Simulation summary

Calculations on Cu_Hf in monoclinic hafnium oxide in P21/c (charge +1, spin 1, about C1 symmetry, nucleus: Hf with 7 O at 2.03 to 2.32 Å, 2.32 Å from the atom with the most spin) with r²SCAN on HSE06 geometries (remark: hardly checked against measurements for such a metal; a lower, rearranged state exists; the ground state is unsure; the isotropic part lacks core polarization) yield an A_iso(¹⁷⁷Hf) of -15.6 MHz and a ¹⁷⁷Hf anisotropic hyperfine parameter b (A∥ = a + 2b) of 0.36 MHz.